| crystal | symmetry | case | method | remark | result |
|---|---|---|---|---|---|
| Hg3NbF6 | P-31m, #162 | crystal structure from r2SCAN | LAK + Boltzmann transport with a constant mean free path | the same calculation in r2SCAN missed its lab check; without dispersion, so weakly bound layers or chains may lie too far apart; the mean Hall coefficient's sign depends on the scattering that is assumed; may not be converged; so anisotropic that a polycrystal's value can lie far from the mean; numerically unsure, as it hardly conducts in one direction | Hall carrier density at 295 K from the absolute value of the average Hall coefficient 1.94 ×10²² cm⁻³ |
| amorphous SiBCN containing 8 atomic percent hydrogen (modeled as Si28B24N54C8H10) | - | reaction Si-N + NH3 → Si-NH2 + H-N of one molecule with one Si-N bond, one site chosen for a low TS energy: bond length 1.71 Å, Si under attack bound to 2 N and 1 C, departing N bound to 3 Si at 112° and 114° from the bond | rev-vdW-DF2 on r2SCAN+rVV10 geometries | barely checked against measurements; the glass is a bond-switching model; this glass's gap and easiest reactions may be those of defects; probably about 0.2 eV too low, to judge by coupled cluster on molecules; the attacked bond doesn't fully break | E(TS) − E(free molecule) − E(empty glass) -0.29 eV; activation energy E_a from the lowest-energy pre-reaction state at the bond 1.41 eV |
| the aqueous cleavage of the Si-N bond of Si(OPO(OH)2)(OH)2-NHSiH3 (a cluster model of nitride in phosphoric acid) by HF | - | 3 further explicit waters, etchant at 1 mol/L, associative path | PBE0-D3(BJ)/SMD//B3LYP-D4 | this method missed its lab check; ωB97M-V's Si-N barriers are far below those from measured etch rates | activation free energy at 25 °C (largest rise from the reactants or any earlier minimum) 32.5 kJ/mol; base-10 logarithm of the per-bond Eyring rate in s⁻¹ at 25 °C and an etchant concentration of 1 mol L⁻¹ 7.1 |
| ZrO2:Sn (polar orthorhombic, Pca2_1) with Sn on 3.12% of cation sites and 1.56% of O sites vacant, the vacancies uncompensated | - | stress-free, Zr31SnO63 SQS supercell, one configuration | PBEsol | not checked against measurements | a-axis lattice parameter 5.267 angstrom; b-axis lattice constant 5.043 angstrom; c-axis lattice constant 5.081 angstrom |
| Y2Rh3Ge | R-3m, #166 | - | RPBE | not checked against measurements | electron-phonon coupling constant λ 0.458; λ_tr (∥ a) 0.433; c-axis transport electron–phonon coupling constant 0.469; Allen-Dynes logarithmic average phonon frequency 12.6 meV |
| corundum (aluminium oxide) | - | Al self-interstitial (Al_i), charge -2, spin 1/2, about C3 symmetry, nucleus: O with 3 Al at 1.75 to 1.80 Å, 2.96 Å from the atom with the most spin, mean of 3 alike | PBEsol on HSE06 geometries | the state is in doubt; the sign means little, as η is near 1 | ¹⁷O quadrupole coupling constant -3.22 MHz |
| gas-phase dissociative ionization e⁻ + SiF3(OiPr) → SiF3 + OiPr⁺ (rearranged) + 2 e⁻ | - | - | ωB97M-V//ωB97X-D3(BJ) | not checked against measurements | thermodynamic threshold (T = 0 K) 11.06 eV |
| the reaction SiIN(CH3)2* → N(CH3)2* + SiI* on Si-terminated hexagonal MoSi2(10-11) | - | - | harmonic transition-state theory on RPBE//rev-vdW-DF2 | - | log₁₀ of the forward rate constant k_f (s⁻¹) at 200 °C 9.7; log₁₀ of the forward rate constant k_f (s⁻¹) at 300 °C 10.4; log₁₀ of the forward rate constant k_f (s⁻¹) at 400 °C 10.8; log10 of the site-normalized backward rate constant in s⁻¹ at unit coverages, 300 °C 7.1 |
| perovskite modification of SrHfO3 | - | coherent (001) layer, biaxial misfit strain u_m = +3%, Pnma phase | PBEsol | not checked against measurements | calculated band gap 3.91 eV |
| monoclinic hafnium dioxide | - | Cr at the Hf position (Cr_Hf), charge -2, spin 2, about C1 symmetry, nucleus: O with 3 Hf at 2.05 to 2.13 Å, 3.31 Å from the atom with the most spin | PBEsol on HSE06 geometries | the sign means little, as η is near 1 | ¹⁷O quadrupole coupling constant -0.59 MHz |
| gas-phase ion-pair formation e⁻ + ZrCl2(NMe2)2 → ZrCl(NMe2)2⁺ + Cl⁻ + e⁻ | - | - | B2GP-PLYP-D3(BJ)//ωB97X-D3(BJ) | not checked against measurements | thermodynamic threshold (T = 0 K) 7.63 eV |
| V_O+2H complex in a-In2O3 | - | E_F at the CBM, chemical potentials referenced to ½O2 and ½H2 | HSE06 | a learned potential made the glass; not checked against measurements | std. dev. of formation energy over sites, q = +2 0.33 eV; std. dev. of formation energy over sites, q = 0 0.54 eV |
| wurtzite AlN doped with 41.7% Y on the cation sites | - | stress-free, Al28Y20N48 SQS supercell, one configuration | r2SCAN+rVV10 | - | static relative permittivity ε_r normal to c at constant strain 11.11; static dielectric tensor component ε_33 at fixed strain 14.44 |
| gas-phase EI fragmentation pathway CH3F + e⁻ → CH2F + H⁺ + 2e⁻ | - | - | PBE0-D3(BJ)//ωB97X-D3(BJ) | - | thermodynamic threshold (T = 0 K) 17.76 eV |
| diamond cubic Si | Fd-3m | Te on Si's site, net spin 0 μB at charge +2 and 1 μB at charge +1 | r²SCAN | - | ΔQ (+2/+1) 0.38 amu^½ Å; max. atomic displacement, +2/+1 0.03 angstrom |
| nonpolar layered hexagonal Al0.67Sc0.33N in which the layers are held flat, calcium substitutes for 18.8% of the cations and 6.25% of the nitrogen sites are left empty to compensate | - | stress-free, Al23Sc16Ca9N45 SQS supercell, one configuration | HSE06 on r2SCAN+rVV10 geometries | this method missed its lab check | calculated band gap (counting any defect levels) 1.35 eV |
| SiF3 adsorbed on Si-terminated PtSi(011) (axes b < a < c) | - | - | optB88-vdW//rev-vdW-DF2 | the same calculation in rev-vdW-DF2 missed its lab check | formation energy referenced to gas-phase HF, SiH4 and H2 -4.86 eV |
| molybdenum | Im-3m, #229 | freestanding NW (wire axis ∥ [110], D = 1.27 nm), longitudinal transport at 300 K, 36 atoms per period | PBEsol on rescaled r2SCAN geometries | not checked against measurements; the k-mesh may miscount a channel | ballistic conductance for a Fermi level shift of -0.2 eV 8.29 G₀; ballistic conductance for a Fermi level shift of -0.1 eV 9.73 G₀; ballistic conductance for a Fermi level shift of +0.1 eV 13.6 G₀; ballistic conductance for a Fermi level shift of +0.2 eV 9.83 G₀ |
| wurtzite beryllia | P63mc, #186 | H at the O position (H_O) | r²SCAN | may be far off, from a poor partition | hydrogen Bader net charge at a total defect charge of +1 -0.83 e; hydrogen Bader net charge at a total defect charge of -1 -1.05 e |
| solid Re(CO)5Br | - | molecular crystal, space group Pnma, 4 formula units per primitive cell | rev-vdW-DF2 | this method missed its lab check on differences between like compounds; this functional's sublimation energies depend on the pseudopotentials | E_sub (no ZPE or thermal corrections) 87.2 kJ/mol; ΔH_sub(298 K) 82.4 kJ/mol; cohesive energy of the crystal relative to unrelaxed molecules 88.9 kJ/mol; molecular relaxation energy (gas-phase minimum minus isolated molecule at its crystal geometry) -1.8 kJ/mol |
| Hf4Al3 | P6/mmm, #191 | crystal structure from r2SCAN | r2SCAN + Boltzmann transport with a constant mean free path | not checked against measurements | orbital MR (B ⊥ I, Bλ = 100 T nm, three-axis average) 2.3 %; orbital MR (B ⊥ I, Bλ = 1000 T nm, three-axis average) 50 %; orbital contribution to the longitudinal magnetoresistance at Bλ = 100 T nm, averaged over x, y and z 0.61 %; orbital contribution to the longitudinal magnetoresistance at Bλ = 1000 T nm, averaged over x, y and z 19 % |
| monoclinic ZrO2(-111), hydroxylated (4.5 bridging OH per nm²) | - | reaction O-H* + MoO2Br2 → O-MoO2Br* + HBr, in-plane cell area 1.33 nm² | optB88-vdW//r2SCAN+rVV10 | r2SCAN+rVV10 missed its lab check on barriers | ΔE_TS (vs. separated reactants) -1.83 eV |
| gas-phase reaction Si(CH3)3(OCH(CH2N(CH3)2)(CH3)) → Si(CH3)3(OCHCH3) + CH3N(CH2)CH3 | - | - | a collision-limit estimate on ωB97M(2)//PBE0-D3(BJ) with Lindemann falloff | not checked against measurements | log10 of the upper-bound rate coefficient in s⁻¹ (300 °C, 100 Pa N2 buffer gas) -8.1 |
| Al | Fm-3m | cleavage through a sheet of Pd on Al sites in the (111) plane, 3.63 Pd per nm² or 1 per 4 primitive cells of the plane, neutral cell, cut between atomic planes 2.30 Å apart | r²SCAN | this method missed its lab check | E_seg per Pd atom (bulk → relaxed cleavage surface, negative values weaken cohesion) -0.09 eV; relative change in relaxed W_sep vs. the pure crystal -2.8 % |
| zinc monoxide (ZnO) | - | boron at the zinc position, defects of charge +1, no scattering by free electrons or holes, mean over crystal directions | HSE06 (partly with r2SCAN force constants) + T-matrix and Boltzmann transport | the same calculation in r2SCAN missed its lab check on dopants that give free carriers; the defect's scattering is probably a little low | defect concentration for a 10% reduction in lattice thermal conductivity at room temperature 2.8e+19 cm^-3; defect concentration for a 50% reduction in lattice thermal conductivity at room temperature 3.7e+20 cm^-3 |
| gaseous SeOF2⁻ | - | doublet, anion of: difluorooxoselenium | ωB97X-D3(BJ) | - | Hirshfeld charge of the selenium atom 0.24 e; Hirshfeld charge of the oxygen atom -0.41 e; Hirshfeld net atomic charge on each fluorine -0.42 e; unpaired spin population on selenium from Hirshfeld analysis 0.59; unpaired spin population on oxygen from Hirshfeld analysis 0.34; spin population (Hirshfeld) of each fluorine atom 0.04 |
| MoF6 on Co(0001) with every fcc hollow filled by H | - | undissociated, 1.19 molecules/nm² | r2SCAN+rVV10 | - | Bader charge on the adsorbate (net, positive for electron loss) -0.42 e; ΔWF on adsorption 1.42 eV; unsigned net spin moment of the adsorbate by Hirshfeld population analysis 0.38 Bohr magnetons |
| H_i near the Al2O3/Al0.25Ga0.75N(0001) interface | - | 1.4 Å into the amorphous Al2O3 from interface 1, the Ga face, (0001), of Al0.25Ga0.75N against Al2O3, bonded to 1 H at charge +1, bonded to 1 Al + 1 Ga at charge -1 | HSE06 | one site in one model; the defect moves or rebonds away from this site; its depth differs with its charge; this method missed its lab check | thermodynamic charge transition level ε(+1/-1) referenced to the Al0.25Ga0.75N valence band maximum 2.94 eV; CTL (+1/-1) depth below the Al0.25Ga0.75N CBM 0.78 eV; defect level (+1/-1) above E_V of a-Al2O3 3.28 eV; trap level (+1/-1) below E_C of a-Al2O3 2.16 eV |
| aqueous SiH3-Cl + H2O reaction (Si-Cl cleavage) | - | associative mechanism, in pure water, 3 extra water molecules treated explicitly | DLPNO-CCSD(T)/CBS//B3LYP-D4 plus ωB97M-V/SMD solvation | this method missed its lab check; the change with temperature is unreliable | common logarithm of the transition-state theory (TST) rate per bond per second in pure water at 80 °C 6.8; common logarithm of the transition-state theory (TST) rate per bond per second in pure water at 160 °C 6.7 |
| gas-phase dissociation MoCpCl(CO)3⁻ → MoCp(CO)3 + Cl⁻ | - | - | ωB97M-V//ωB97X-D3(BJ) | not checked against measurements | dissociation energy (T = 0 K) 1.07 eV |
| CuAl2 | I4/mcm | P trapped at a vacancy of Cu, P next to 2 Cu and 8 Al, including the vacancy's formation, P taken from PH3 with release of H2, removed Cu referred to the pure element | PBEsol on rescaled r2SCAN geometries | not checked against measurements | solution energy without ZPE correction 0.67 eV; solution energy including r2SCAN zero-point energy 0.47 eV |
| AlHI2 on the Al-terminated (100) surface of RuAl | - | - | detailed balance with unit sticking on r2SCAN+rVV10//rev-vdW-DF2 | the same calculation in rev-vdW-DF2 missed its lab check on binding energies | log10 of the rate constant for desorption in s⁻¹ at 200 °C -13.3; log10 of the rate constant for desorption in s⁻¹ at 300 °C -7.9; log10 of the rate constant for desorption in s⁻¹ at 400 °C -4.1 |